tetragonal niobium telluride (Nb$_5$Te$_4$) (I4/m, no. 87), sheared by +3.38% between the [001] and [100] axes; WC; density of electronic states g(E) within roughly 0.2 eV on either side of the Fermi level 0.620 states/eV per atom
monoclinic Ga$_4$InP$_2$N$_2$Sb (Cm, no. 8), at 2.5 GPa; DFT (PBEsol); density of electronic states g(E) within roughly 0.2 eV on either side of the Fermi level 0.081 states/eV per atom
AlB2-type tantalum diboride, sheared by +2.4% between the [0001] and [11-20] axes; HSE06 hybrid DFT; density of electronic states g(E) within roughly 0.2 eV on either side of the Fermi level 0.272 states/eV per atom; Fermi velocity averaged over the Fermi surface 10.54 10⁵ m/s
trigonal zirconium niobium aluminum carbide (Zr$_3$NbAl$_2$C$_2$) (P3m1, no. 156), under biaxial strain of -1% in the (0001) plane; WC; density of electronic states g(E) within roughly 0.2 eV on either side of the Fermi level 0.364 states/eV per atom; strain energy E$_s$ 2.853 meV/atom; average in-plane stress (tensile positive) -3.035 GPa
rhombohedral yttrium cobalt fluoride (YCoF$_6$) (R-3, no. 148); r2SCAN meta-GGA (remark: doubtful: the average over energy may be far from the value at the Fermi level itself, and can even change the other way); density of electronic states g(E) within roughly 0.2 eV on either side of the Fermi level 0.676 states/eV per atom
tetragonal In$_2$WOF$_5$ (I4mm, no. 107); DFT (PBEsol) (remark: doubtful: the average over energy may be far from the value at the Fermi level itself, and can even change the other way); density of electronic states g(E) within roughly 0.2 eV on either side of the Fermi level 0.601 states/eV per atom
Zr2SnP (P63/mmc); N12; density of electronic states g(E) within roughly 0.2 eV on either side of the Fermi level 0.616 states/eV per atom
orthorhombic gold indium antimonide (Au$_4$In$_3$Sb) (Cmmm, no. 65); DFT (PBEsol); density of electronic states g(E) within roughly 0.2 eV on either side of the Fermi level 0.392 states/eV per atom
Mg4CuGa (I422), +2.4% biaxial strain in the (110) plane, other dimensions held; r2SCAN meta-GGA; density of electronic states g(E) within roughly 0.2 eV on either side of the Fermi level 0.332 states/eV per atom; average in-plane stress (tensile positive) 2.903 GPa
hexagonal AlBa$_6$SbP (P-6, no. 174); r2SCAN meta-GGA; density of electronic states g(E) within roughly 0.2 eV on either side of the Fermi level 0.720 states/eV per atom
trigonal Co-Sn compound Co$_2$Sn$_3$ (P-3m1, no. 164); HSE06 hybrid DFT; density of electronic states g(E) within roughly 0.2 eV on either side of the Fermi level 0.275 states/eV per atom
cubic Pd-Cd compound Pd$_3$Cd (Pm-3m, no. 221); DFT (PBEsol); density of electronic states g(E) within roughly 0.2 eV on either side of the Fermi level 0.954 states/eV per atom; VRH shear modulus G 43.71 GPa; E$_{VRH}$ 120.7 GPa; elastic stiffness c11 196.7 GPa; elastic stiffness c12 154.5 GPa; elastic stiffness c44 70.87 GPa
orthorhombic niobium tin carbide (Nb$_3$SnC) (Cmcm, no. 63), under biaxial strain of +3% in the (100) plane; r2SCAN meta-GGA (remark: doubtful); density of electronic states g(E) within roughly 0.2 eV on either side of the Fermi level 0.671 states/eV per atom; strain energy E$_s$ 16.65 meV/atom
trigonal chromium palladium telluride (Cr$_2$PdTe$_6$) (P-31m, no. 162), at 2 GPa; MS-B86bl; density of electronic states g(E) within roughly 0.2 eV on either side of the Fermi level 0.383 states/eV per atom; spin polarisation near the Fermi level 22.87 %; largest atomic spin magnetic moment 2.913 μB
orthorhombic Pt-Ag compound Pt$_3$Ag$_5$ (Cmmm, no. 65); r²SCAN-L (remark: doubtful); density of electronic states g(E) within roughly 0.2 eV on either side of the Fermi level 0.387 states/eV per atom
Hf3B4 (Immm), at 5 GPa; HSE06 hybrid DFT; density of electronic states g(E) within roughly 0.2 eV on either side of the Fermi level 0.204 states/eV per atom
SrPd5Ga2 (Immm), +2.4% biaxial strain in the (100) plane, other dimensions held; r2SCAN meta-GGA; density of electronic states g(E) within roughly 0.2 eV on either side of the Fermi level 0.300 states/eV per atom; strain energy E$_s$ 15.91 meV/atom; average in-plane stress (tensile positive) 5.519 GPa
orthorhombic barium tin antimonide (Ba$_2$SnSb$_2$) (Immm, no. 71), cell parameters taken from Ba$_2$SnBi$_2$; HSE06 hybrid DFT; density of electronic states g(E) within roughly 0.2 eV on either side of the Fermi level 0.310 states/eV per atom
Pd8Mn (I4/mmm); AM05; density of electronic states g(E) within roughly 0.2 eV on either side of the Fermi level 1.425 states/eV per atom; spin polarisation near the Fermi level 10.81 %; largest atomic spin magnetic moment 3.848 μB
rhombohedral Sc$_2$SiSe (R-3m, no. 166), cell parameters taken from Sc$_2$SiS; DFT (PBEsol); density of electronic states g(E) within roughly 0.2 eV on either side of the Fermi level 0.300 states/eV per atom; Fermi velocity averaged over the Fermi surface 4.592 10⁵ m/s
orthorhombic Mn-Rh-Ni-Al compound MnRhNiAl (Pmmm, no. 47); PBEsol+SOC; density of electronic states g(E) within roughly 0.2 eV on either side of the Fermi level 0.394 states/eV per atom; largest atomic spin magnetic moment 3.474 μB; largest orbital moment magnitude on any atom 0.022 μB
orthorhombic V-Ni compound VNi$_5$ (Cmmm, no. 65); MGGAC; density of electronic states g(E) within roughly 0.2 eV on either side of the Fermi level 1.055 states/eV per atom
rhombohedral Ru-Ni-Cu-Al compound RuNi$_3$Cu$_3$Al (R3m, no. 160); r2SCAN meta-GGA; density of electronic states g(E) within roughly 0.2 eV on either side of the Fermi level 0.872 states/eV per atom
trigonal zirconium ruthenium antimonide (ZrRuSb) (P31m, no. 157); r2SCAN meta-GGA; density of electronic states g(E) within roughly 0.2 eV on either side of the Fermi level 0.435 states/eV per atom